Simulation summary

Within r2SCAN, nickel zinc hydride (Ni₂Zn₂H) [Cmce] is found to have an enthalpy of formation of -0.08 eV atom⁻¹. Rb₈C₂I₃Br₃ [R3̄m] was studied in r2SCAN, where its enthalpy of formation equals -1.31 eV atom⁻¹. strontium manganese tungsten oxide (SrMnWO₆) [P2₁/c] was studied in r2SCAN+U, where its enthalpy of formation equals -2.35 eV atom⁻¹. Sr₂Zn₂SiN₄ [Pnma] was studied in r2SCAN, where its enthalpy of formation equals -0.82 eV atom⁻¹. Within r2SCAN, CaCoCrWSe₆ [P1] is found to have an enthalpy of formation of -0.86 eV atom⁻¹. Within r2SCAN, BaRu2O6 [P-31m] is found to have an enthalpy of formation of -1.67 eV atom⁻¹. Fe2TiO5 [Cc] was studied in r2SCAN+U, where its enthalpy of formation equals -2.24 eV atom⁻¹. When Fe2TiO5 (pseudobrookite, Cmcm) is measured, the formation enthalpy is -1753.5 kJ/mol (298 K). Within r2SCAN, palladium silicide (Pd₈Si) [C2/m] is found to have an enthalpy of formation of -0.28 eV atom⁻¹.